Calculated properties

r²SCAN and r²SCAN+rVV10 gives Cu3NbTe2Se2 [Cmm2] an electronic permittivity of 8.32, an ionic permittivity of 0.31, a refractive index of 2.88, a birefringence of 0.132, a reflectance below the gap of 0.235 and an electronic polarisability of 32.4 Å³ per formula unit.
r²SCAN+U+rVV10 and HSE06 predicts that CrO(OH) [R3m] has a largest shear thickness coupling k2 of 15.3 %, a largest clamped film e31f of 0.33 C/m² and a largest harvesting figure of 1.2 GPa.
r2SCAN gives K2PdS2 [Immm] an energy above hull of 0.0 meV/atom, a cohesive energy of 3.42 eV/atom and a density of 3.42 g/cm³.
r²SCAN+U gives ZnNiGeO4 [P4_122] (temp. 300 K) a median free path (heat carriers) of 180 nm, a median speed (heat carriers) of 3.7 km/s and a median lifetime (heat carriers) of 36 ps.
HSE06 predicts that BaB2S4 [R-3c] has an electronic permittivity of 4.04, a refractive index of 2.01, a birefringence of 0.386, a reflectance below the gap of 0.113 and an electronic polarisability of 20.2 Å³ per formula unit.
r2SCAN predicts that SrAg4In8 [I4/mmm] has an electron phonon coupling lambda of 0.55, a three lowest branches share of lambda of 20 %, a superconducting temperature of 0.83 K, a superconducting temperature anisotropic of 0.86 K, a superconducting temperature by McMillan's formula of 0.95 K and a superconducting temperature by Allen and Dynes formula of 0.98 K.
r2SCAN gives YZn12 [I4/mmm] a plasma energy of 5.9 eV, a root mean square Fermi speed of 1.08 ×10⁶ m/s, a coupling weighted logarithmic mean phonon energy of 13 meV, a coupling weighted root mean square phonon energy of 16 meV, a lambda times mean square phonon energy of 68 meV² and a phonon energy below which half of lambda lies of 13 meV.
r²SCAN + SOC gives Au3AsS3 [R3c] a undoped Seebeck coefficient (900 K) of -920 μV/K.
HSE06 + SOC gives electrons in CsHSi2O5 [Pnma] a Seebeck coefficient at 300 K (doping 1e+18 per cm³) of -402 μV/K, a Seebeck coefficient at 300 K (doping 1e+19 per cm³) of -211 μV/K and a Seebeck coefficient at 300 K (doping 1e+20 per cm³) of -69 μV/K.
r²SCAN+rVV10 gives In4GeS3 [Pmmn] (remark: has imaginary modes; without LO-TO splitting) a top optical phonon of 265 cm⁻¹.
r²SCAN+rVV10 gives Sr4AsPBr2 [P2/m] (temp. 600 K) a frequency below which heat is carried (50%) of 50 cm-1 and a frequency below which heat is carried (90%) of 123 cm-1.
r2SCAN gives Zn2PdO4 [P4122] an isochoric specific heat at 298 K of 0.445 J/(g K).